Q: What does r²SCAN give for cubic RuFeZrSc [F-43m]?
A: The states at the Fermi level per eV per atom of its element (Sc 3d) is 0.21, the states at the Fermi level per eV per atom of its element (Zr 4d) is 0.29, the states at the Fermi level per eV per atom of its element (Fe 3d) is 0.60 and the states at the Fermi level per eV per atom of its element (Ru 4d) is 0.24.

Q: What does r²SCAN give for hexagonal Nb4TiS8 [P63/mmc]?
A: The states at the Fermi level per eV per atom of its element (Ti 3d) is 1.56, the states at the Fermi level per eV per atom of its element (Nb 4d) is 0.21 and the states at the Fermi level per eV per atom of its element (S 3p) is 0.047.

Q: What does r²SCAN give for cubic Co4YCa [F-43m]?
A: The states at the Fermi level per eV per atom of its element (Ca 3d) is 0.21, the states at the Fermi level per eV per atom of its element (Y 4d) is 0.32 and the states at the Fermi level per eV per atom of its element (Co 3d) is 1.59.

Q: What does r2SCAN+rVV10 give for monoclinic Ti3US8 [C2/m]?
A: The states at the Fermi level per eV per atom of its element (U 6d) is 0.15, the states at the Fermi level per eV per atom of its element (U 5f) is 1.33, the states at the Fermi level per eV per atom of its element (Ti 3d) is 0.85 and the states at the Fermi level per eV per atom of its element (S 3p) is 0.056.

Task: estimate the r²SCAN result for monoclinic Ga4Ru2Y3 [C2/m].
Answer: states at the Fermi level per eV per atom of its element (Y 4d) 0.56, states at the Fermi level per eV per atom of its element (Ru 4d) 0.59, states at the Fermi level per eV per atom of its element (Ga 4s) 0.035 and states at the Fermi level per eV per atom of its element (Ga 4p) 0.36

Q: What does r2SCAN+rVV10 give for BaZnP [C2/m]?
A: The states at the Fermi level per eV per atom of its element (Ba 5d) is 0.25, the states at the Fermi level per eV per atom of its element (Zn 3d) is 0.003 and the states at the Fermi level per eV per atom of its element (P 3p) is 0.063.

Task: estimate the r²SCAN result for Pd [R-3m].
Answer: states at the Fermi level per eV per atom of its element (Pd 4d) 1.20

Q: What does r²SCAN give for orthorhombic Ga6CuRu5 [Immm]?
A: The states at the Fermi level per eV per atom of its element (Ru 4d) is 0.60, the states at the Fermi level per eV per atom of its element (Cu 3d) is 0.12, the states at the Fermi level per eV per atom of its element (Ga 4s) is 0.010 and the states at the Fermi level per eV per atom of its element (Ga 4p) is 0.11.

Task: estimate the r²SCAN result for orthorhombic Sn4IrNiCa2 [Amm2].
Answer: states at the Fermi level per eV per atom of its element (Ca 3d) 0.24, states at the Fermi level per eV per atom of its element (Ni 3d) 0.42, states at the Fermi level per eV per atom of its element (Ir 5d) 0.44, states at the Fermi level per eV per atom of its element (Sn 5s) 0.076 and states at the Fermi level per eV per atom of its element (Sn 5p) 0.28

Q: What does r²SCAN give for tetragonal InAu4Ag2 [I4/mmm]?
A: The states at the Fermi level per eV per atom of its element (Ag 4d) is 0.046, the states at the Fermi level per eV per atom of its element (Au 5d) is 0.080, the states at the Fermi level per eV per atom of its element (In 5s) is 0.18 and the states at the Fermi level per eV per atom of its element (In 5p) is 0.43.

Q: What does r²SCAN give for orthorhombic NiFeZr6 [Amm2]?
A: The states at the Fermi level per eV per atom of its element (Zr 4d) is 1.00, the states at the Fermi level per eV per atom of its element (Fe 3d) is 0.56 and the states at the Fermi level per eV per atom of its element (Ni 3d) is 0.37.

Q: What does r²SCAN give for monoclinic PdCa2Si [P21/m]?
A: The states at the Fermi level per eV per atom of its element (Ca 3d) is 0.17, the states at the Fermi level per eV per atom of its element (Pd 4d) is 0.14 and the states at the Fermi level per eV per atom of its element (Si 3p) is 0.42.